We ran PBEsol on Ti2RhPtSi2 in P-6m2 (same cell size and shape as Ti2RhPtGa2) and found that its mean distance to the nearest neighbour is 2.545 Å and its mean distance from the Si site to its 11 nearest neighbours is 2.722 Å.
We ran MACE-MPA-0 (machine-learned potential) on BaScGaTe4 in P-42m and found that its bulk modulus is 20 GPa.
We ran HSE06 on Cr3Si-type Ti3Pt ((111) in-plane biaxial strain of +2%) and found that its density of states within about 0.2 eV of the Fermi level is 0.802 states/eV per atom, its energy relative to the unstrained cell is 6.645 meV/atom and its mean in-plane stress, positive in tension is 3.534 GPa.
We ran r2SCAN on chalcopyrite ZnGeP2 in I-42d (+3.38% shear strain between [100] and [001]) and found that its lowest optical phonon at the zone centre (negative if imaginary) is 101.2 cm⁻¹, its mean electronic relative permittivity is 10.61 and its long-wavelength refractive index (mean over directions) is 3.257. In experiments on unstrained ZnGeP2 (I-42d), the refractive index is 3.14 (at 2300 nm). In experiments on unstrained ZnGeP2 (chalcopyrite, I-42d), the electronic permittivity is 10.07.
When Cd2Zn3S4Te in R3m is calculated with r2SCAN, the density is 4.797 g/cm³, the mean distance to the nearest neighbour is 2.415 Å, the lattice constant a is 4.015 Å, the lattice constant c is 50.34 Å and the mean distance from the Cd site to its first shell of neighbours is 2.607 Å.
When ZrPd3Au2 in Cmmm ((001) in-plane biaxial strain of -2%) is calculated with r2SCAN, the longest distance from Pd to its first shell of neighbours is 2.894 Å and the strain normal to the (001) plane is 2.396 %.
We ran LDA on NaSnCl3 in Cmc21 and found that its electron effective mass is 0.67 m_e.
When In2Au4PBi in I4/mmm is calculated with HISS (remark: doubtful: it relaxed to a cell whose proportions differ from the given one's by over 8%), the density of states within about 0.2 eV of the Fermi level is 0.280 states/eV per atom.
When SrCa4CdSe6 in C2/m ((010) in-plane biaxial strain of -2.4%) is calculated with mBEEF, the energy relative to the unstrained cell is 10.70 meV/atom and the mean in-plane stress, positive in tension is -2.714 GPa.
We ran SOGGA on Y3Ag2 in Cmmm and found that its formation energy is -0.2 eV/atom.
When Cd2Zn2SSe3 in Amm2 is calculated with Stillinger-Weber (force field), the shear modulus (Hill average) is 32.43 GPa, the Young's modulus (Hill average) is 83.34 GPa, the highest zone-centre vibration of the computed cell is 413.2 cm⁻¹, the Poisson's ratio (Hill average) is 0.285, the longitudinal speed of sound in a polycrystal is 4.503 km/s and the transverse speed of sound in a polycrystal is 2.470 km/s.
We ran r2SCAN on Ti2W in P-3m1 and found that its resistivity from phonons at 300 K (in the basal plane) is 59.55 μΩ cm, its resistivity from phonons at 300 K (along c) is 29.14 μΩ cm, its electron-phonon coupling constant λ is 1.183 and its electrons' mean free path at 300 K is 1.909 nm.
When CsZnSb in F-43m is calculated with PBEsol (remark: without LO-TO splitting), the highest zone-center phonon is 108 cm-1.
We ran PBEsol on W2MoSi in P42/mmc (on the lattice of V2MoSi) and found that its resistivity from phonons at 300 K (in the basal plane) is 9.039 μΩ cm, its resistivity from phonons at 300 K (along c) is 10.18 μΩ cm, its electron-phonon coupling constant λ is 0.370 and its electrons' mean free path at 300 K is 10.01 nm.
When Pt3In in Cmmm is calculated with PBEsol, the density of states within about 0.2 eV of the Fermi level is 0.635 states/eV per atom, the mean Fermi velocity is 4.232 10⁵ m/s, the Drude plasma energy (mean over directions) is 4.744 eV, the resistivity times mean free path, ρλ (mean over directions) is 12.83 10⁻¹⁶ Ω m² and the energy relative to the Pm-3m structure is 86.33 meV/atom.
We ran AM05 on Ga2AlSb3 in F222 and found that its volume is 23 Å³/atom.
When Zr4N3 in Cmmm is calculated with HSE06, the density of states within about 0.2 eV of the Fermi level is 0.316 states/eV per atom.
When Y2CoSn3 in Cm is calculated with r2SCAN, the formation energy is -0.5 eV/atom.
We ran MACE-MPA-0 (machine-learned potential) on BaCdLa2O5 in Immm (remark: without LO-TO splitting) and found that its highest zone-center phonon is 729 cm-1.
We ran PBEsol on Ba4Au2CuAgAs4 in Imm2 and found that its longitudinal speed of sound in a polycrystal is 3.689 km/s, its transverse speed of sound in a polycrystal is 2.108 km/s and its elastic Debye temperature is 235.3 K.
When Zn7SeTe6 in R3m is calculated with Stillinger-Weber (force field), the bulk modulus is 57 GPa.
When rhombohedral SnTe is calculated with MS1, the energy relative to the rocksalt structure is -0.68 meV/atom.
We ran PET-OMat-S (machine-learned potential) on TiTaMoIr in F-43m and found that its lowest optical phonon at the zone centre (negative if imaginary) is 153.6 cm⁻¹.
We ran WC on BaMg3Se4 in Pm-3m (remark: doubtful: it includes the strain energy of another functional's geometry) and found that its energy of mixing from MgSe and BaSe in the Fm-3m structure is 283.2 meV/atom.